Calculated properties

Mn4Fe3Ni (P-4m2) by PBEsol (remark: doubtful) -> computed band gap 0.00 eV
ordered Cd0.4Zn0.6Se (I-4m2) by r2SCAN0 -> computed band gap 2.83 eV
K2LiYb3S6 (C2/m) by HSE06 (remark: doubtful: a missing or small moment may come from starting with too little spin, or none) -> computed band gap 0.00 eV
Ag8In3 (C2/m), +2.4% [100]/[010] shear strain by LDA -> computed band gap 0.00 eV
PbFe2Cl6 (P-31m) by PBEsol+DMFT -> computed band gap 3.06 eV
Ga2AlB2P5 (R3m), R3m configuration, 29% heteroatomic pairs by HSE06 -> computed band gap 1.48 eV
Sr3Mg2P4 (C2/m), -1% equibiaxial strain in (100) by vdW-DF -> computed band gap 0.00 eV
Mg2KAlTe4 (I-42m) by HSE06 -> computed band gap 2.56 eV
Cs3NbO4 (Imm2), under biaxial strain of +1.5% in the (001) plane, other dimensions fixed by r2SCAN -> computed band gap 3.94 eV
Pd2S3 (R-3) by MS-PBEl -> computed band gap 0.00 eV
Fr8ZrTiTe8 (Amm2) by r2SCAN50 -> computed band gap 4.71 eV
Be2Hg3S4Se (Imm2) by PBEsol+D3(BJ) -> computed band gap 0.39 eV
Co3Al4 (I4/mmm) by SOGGA -> computed band gap 0.00 eV
KBa2O6Br (R-3) by HSE06 -> computed band gap 3.72 eV
lithium niobate-type ZnGeO3 by MN12-SX -> computed band gap 3.27 eV
scheelite-type YVO4 (I41/a), at 6 GPa by HSE06 -> computed band gap 4.52 eV; vs lab value: YVO4 (I41/amd) at ambient pressure: band gap = 3.7 eV (host lattice of activated phosphor)
Nb2MoO8 (Cmm2), at a pressure of 7.5 GPa by AM05 -> computed band gap 1.32 eV
Na2ZnSiSe4 (I-4) by AM05 -> computed band gap 2.33 eV
HfFePd6 (P4/mmm), -2.4% equibiaxial strain in (001) by HSE06 -> computed band gap 0.00 eV
AsS (C2/c), at a pressure of 1.5 GPa by DSH -> computed band gap 2.42 eV; vs lab value: AsS (realgar, P21/c) at ambient pressure: band gap = 2.5 eV
C16H6N4O4 (P21), at a pressure of 4.5 GPa by LDA -> computed band gap 1.06 eV
RbCrTe2O8 (P-3) by HSE06 -> computed band gap 3.64 eV
HfMn2Ga5 (I4/mmm), spins alternating (101) planes by BEEF-vdW -> computed band gap 0.00 eV
NpO2F2 (R-3m) by HISS -> computed band gap 5.41 eV